First-principles data

[PBEsol] Cu2InSeS2 (Cc, No. 9), Sb-for-Se substitution, site fraction 1/6: density of states within about 0.4 eV of the Fermi level = 0.422 states/eV per atom
[LDA] HfTaTi2Se8 (C2/m, No. 12), atomically thin sheet, 1 layer thick: density of states within about 0.2 eV of the Fermi level = 0.449 states/eV per atom
[r2SCAN] Ru2GaP (P4/mmm), neutral Ga vacancy, 32-atom cell (remark: doubtful: the average over energy may be far from the value at the Fermi level itself, and can even change the other way): density of states within about 0.4 eV of the Fermi level = 0.325 states/eV per atom
[PET-MAD-S 1.6 (machine-learned potential)] cubic BaF2(110) (Fm-3m, No. 225), 10.9 Å thick: surface energy = 0.53 J/m² [measured: BaF2 (Fm-3m): surface energy 0.28 J/m² (single crystal, solid-vapour)]
[TASK] KScSe2, (11-20)-oriented film, thickness ≈ 14 Å, indices referred to the ordered cell, Cs substituted for the outermost K: electron affinity = 1.29 eV
[r2SCAN] Sc3Co8Sn (P3m1, No. 156): lattice constant a = 4.850 Å, lattice constant c = 8.109 Å
[BEEF-vdW] CdHgZnS3(100) (P21, No. 4), 12.0 Å thick: electron affinity = 4.66 eV
[r2SCAN] In4NP3 (P3m1, No. 156): lattice constant a = 4.020 Å, lattice constant c = 13.19 Å, density = 5.093 g/cm³, mean distance to the nearest neighbour = 2.406 Å, shortest distance between two atoms = 2.169 Å
[PBEsol] In2Sn (C2/m), (001) surface, 19.5 Å film: work function = 4.05 eV
[LDA] RhCu8(110) (I4/mmm, No. 139), 10.7 Å thick (remark: doubtful: it includes the strain energy of another functional's geometry): surface energy = 2.17 J/m²
[r²SCAN+D3(BJ)-ATM] SrCuZn2Ga(100) (Imm2, No. 44), 8.5 Å thick: work function = 3.49 eV
[PBEsol] SrGeF6(110) (Fm-3m, No. 225), 11.9 Å thick: theoretical band gap = 4.86 eV